DFT results

trigonal Fe$_2$PdNi (P3m1, No. 156), P = 5 GPa | PBEsol | DOS near E$_F$ (about ±0.2 eV) 0.959 states/eV per atom | Fermi velocity averaged over the Fermi surface 2.956 10⁵ m/s | electron spin polarization in an energy window around E$_F$ -59.72 %